DFT results

We ran ωB97M-V//r2SCAN+rVV10 on the ligand transfer F* + SOCl2 → Cl* + SOFCl, which hands Cl to a top Si atom (originally bonded to 3 O and 1 F) on low-cristobalite SiO$_{2}$(101) with 4.9 F per nm² (1.63 nm² supercell) (remark: r2SCAN+rVV10 missed its lab check on barriers) and found that its E$_{a}$ from the adsorbed state is 2.39 eV, its relative energy of the transition state, with the separated reactants as zero is 2.03 eV, its barrier for the reverse step, starting from the adsorbed products is 1.88 eV and its overall activation energy with desorption included, taken as the largest climb from any state to a later one is 2.39 eV.

We ran HSE06-D3(BJ)//r2SCAN+rVV10 on the reaction AsH3(g) → AsH2* + H* (dissociative adsorption) at the two atoms of one dimer (bare Si and bare Si) on clean Si(001)-2x1 with its in-plane lattice constant changed by −3.0% (2.22 nm² supercell) (remark: r2SCAN+rVV10 missed its lab check on barriers) and found that its E$_{a}$ from the adsorbed state is 0.73 eV, its ΔE‡ measured from the infinitely separated reactants is -0.52 eV and its reverse barrier is 2.04 eV.